First-principles data

Experiment gives Mg2SiO4 (Pnma) a band gap of 8.7 eV (forsterite, 300 K, normal-incidence specular reflectance) and a density of 3.217 g/cm³ (olivine). hybrid DFT (HSE06) predicts that forsterite (Mg₂SiO₄) (Pnma) has a computed least direct gap of 6.69 eV, a density of 3.22 g/cm³ and an energy above competing phases of -31 meV/atom. r2SCAN, Reuss's bound at 300 K predicts that marcasite RuP₂ has a Reuss bulk modulus at 300 K by r2SCAN of 192 GPa. r2SCAN+rVV10 predicts that ordered InSe₀.₅S₀.₅ (Pmma) has a density of 5.90 g/cm³, an energy above competing phases of 27 meV/atom and a cohesive energy of 3.42 eV/atom. DFT (r2SCAN) predicts that Bi1 F6 O1 Ta1 (P2₁) has a computed band gap of 4.94 eV. r2SCAN+rVV10 predicts that As1 I4 La1 Li4 (I4/mmm) has a formation energy of -1.25 eV/atom. r2SCAN+rVV10 gives Na2Cu2S2Br (R-3m) a volume of 18.8 Å³/atom. a symmetry test for piezoelectricity gives Ge1 Na2 S4 Zn1 (C2/c) a largest harvesting figure e31,f²/ε of 0.0 GPa, a hydrostatic piezoelectric coefficient of 0.0 pC/N, a largest piezoelectric shear coefficient of 0.0 pC/N and a largest coupling of a shear thickness vibration of 0.0 %. DFT (r2SCAN) gives Os₂PtBe intermetallic (F-43m) a net magnetic moment of 0.00 μB/atom. DFT (r2SCAN) gives CdAu₂O₄ (cadmium gold oxide) (I4₁/a) a density of 10.64 g/cm³, an energy above competing phases of -125 meV/atom and a cohesive energy of 3.34 eV/atom. PBEsol, from the optical spectrum predicts that Na2Hg3PbBi4 (P4/mmm) (wavelength: 633, thickness: 10) has a plasma energy of the free electrons of 5.33 eV. r2SCAN+rVV10 gives KTlGe (potassium thallium germanide) (P6₃/mmc) a density of 5.41 g/cm³, an energy above competing phases of 113 meV/atom, a cohesive energy of 2.52 eV/atom and a states at Fermi level of 0.04 per eV per atom. In experiments on Ga2O3 (Pna21), the smallest direct gap is 4.9 eV (ε (κ)). hybrid DFT (HSE06) gives κ-Ga₂O₃ a computed least direct gap of 4.28 eV. DFT-PBEsol predicts that ThPo (Pm-3m) has a logarithmic mean energy of the phonons that couple, with spin-orbit coupling of 10.7 meV and a product of λ and the phonons' mean square energy, with spin-orbit coupling of 15 meV². DFT (r2SCAN) predicts that B3 F1 O10 Pb6 (Pbcm) has a net magnetic moment of 0.00 μB/atom. hybrid DFT (HSE06) predicts that Tl₂SrF₄ (thallium strontium fluoride) (P-3m1) has a computed least direct gap of 4.65 eV. DFT (r2SCAN) predicts that Ba2GaGe3 (P-6m2) has a share of sunlight that a flat surface absorbs of 51 %, a plasmonic quality −ε1/ε2 at 800 nm of 0.22, a reflectance at 800 nm of 51 % and a transmittance of daylight through a film 10 nm thick of 34 %.